First-principles data

## Mg<sub>5</sub>ZnO<sub>6</sub>, (100) thin film, thickness of about 13 Å, with substitution of the outermost Mg by Cu
PBEsol results
density of states within about 0.2 eV of the Fermi level: 0.406 states/eV per atom

## orthorhombic PtSi (space group Pnma), (001) surface, 9.0 Å film
r2SCAN results
density of states within about 0.2 eV of the Fermi level: 0.376 states/eV per atom

## YSc<sub>2</sub>N<sub>3</sub> (space group No. 139)
AM05 results
density of states within about 0.2 eV of the Fermi level: 0.026 states/eV per atom

## NiSi (nickel monosilicide), (100) thin film, thickness of about 10 Å, with substitution of the outermost Si by Al
revPBE results
density of states within about 0.2 eV of the Fermi level: 0.480 states/eV per atom

## PdNi2 (space group P-3m1), (11-20) surface, 6.6 Å film
revPBE results
density of states within about 0.2 eV of the Fermi level: 1.771 states/eV per atom
spin polarisation near the Fermi level: -74.78 %
largest spin moment on one atom: 0.819 μB

## Co<sub>3</sub>NiSi<sub>2</sub> (space group No. 11), (010) facet, 3.7 Å thick layer
r²SCAN+rVV10 results
density of states within about 0.2 eV of the Fermi level: 1.430 states/eV per atom

## MnNiP (space group No. 62), (010) facet, 5.2 Å thick layer
LDA results
density of states within about 0.2 eV of the Fermi level: 0.637 states/eV per atom
spin polarisation near the Fermi level: -10.22 %
largest spin moment on one atom: 3.696 μB

## CdO (cadmium oxide) (space group No. 225), (001) facet, 20.9 Å thick layer
PW91 results
density of states within about 0.2 eV of the Fermi level: 0.042 states/eV per atom

## InSbTe<sub>3</sub> (space group No. 160), two-dimensional (2D) nanosheet, 3-layer
LDA results
remark: doubtful
density of states within about 0.2 eV of the Fermi level: 0.154 states/eV per atom

## Heusler TiCo<sub>2</sub>Sn (space group No. 225), (110) facet, 8.5 Å thick layer
r2SCAN results
remark: doubtful
density of states within about 0.2 eV of the Fermi level: 0.479 states/eV per atom
spin polarisation near the Fermi level: 22.27 %
largest spin moment on one atom: 1.171 μB

## Fe<sub>2</sub>CoPd (space group No. 123), (110) facet, 3.9 Å thick layer
PBE results
density of states within about 0.2 eV of the Fermi level: 0.913 states/eV per atom
spin polarisation near the Fermi level: -61.82 %
largest spin moment on one atom: 2.944 μB

## Ti3AlN4 (space group P3m1), (11-20) surface, 8.0 Å film
PBEsol results
density of states within about 0.2 eV of the Fermi level: 0.418 states/eV per atom

## orthorhombic cobalt ditelluride (space group No. 58), (001) facet, 9.8 Å thick layer
PBE results
remark: doubtful
density of states within about 0.2 eV of the Fermi level: 0.621 states/eV per atom

## Ni<sub>3</sub>Cu<sub>2</sub>Al<sub>5</sub> (space group No. 123), (110) facet, 6.2 Å thick layer
WC results
density of states within about 0.2 eV of the Fermi level: 0.474 states/eV per atom

## VMoN<sub>2</sub> (space group No. 194), (11-20) facet, 4.2 Å thick layer
PBE results
density of states within about 0.2 eV of the Fermi level: 0.745 states/eV per atom

## ordered Ba<sub>0.5</sub>Ca<sub>0.5</sub>Si<sub>2</sub> (space group No. 20), (110) facet, 19.5 Å thick layer
PBE results
density of states within about 0.2 eV of the Fermi level: 0.268 states/eV per atom

## ScZrCu2 (space group P4/mmm)
r2SCAN results
density of states within about 0.2 eV of the Fermi level: 0.990 states/eV per atom
mean Fermi velocity: 2.985 10⁵ m/s

## delta′-niobium nitride (space group No. 194), (10-10) facet, 7.7 Å thick layer
rVV10 results
density of states within about 0.2 eV of the Fermi level: 0.517 states/eV per atom

## TeSe (space group No. 123), (001) facet, 9.4 Å thick layer
PBE results
density of states within about 0.2 eV of the Fermi level: 0.541 states/eV per atom

## ZnSnSb2, (001) film, about 14 Å thick, with P for the outermost Sb
PBEsol results
density of states within about 0.2 eV of the Fermi level: 0.349 states/eV per atom

## TiWCP (space group No. 160), (11-20) facet, 6.3 Å thick layer
PBEsol results
density of states within about 0.2 eV of the Fermi level: 0.710 states/eV per atom

## BaLu2Zr (space group P-6m2), (11-20) surface, 5.2 Å film
PBEsol results
density of states within about 0.2 eV of the Fermi level: 1.358 states/eV per atom

## NiAl<sub>2</sub> (space group No. 71), (001) facet, 12.0 Å thick layer
PBEsol results
density of states within about 0.2 eV of the Fermi level: 0.495 states/eV per atom

## TiCuAl<sub>4</sub> (space group No. 38), (010) facet, 3.9 Å thick layer
PBE results
density of states within about 0.2 eV of the Fermi level: 0.740 states/eV per atom